Sc2SbTe (#160), (11-20) slab, 4.0 Å thin film by PET-OMat-S (machine-learned potential) => specific surface energy 0.65 J/m2
ScHf4Rh5 intermetallic (#123), (110) slab, 9.2 Å thin film by DFT-PBEsol => specific surface energy 1.67 J/m2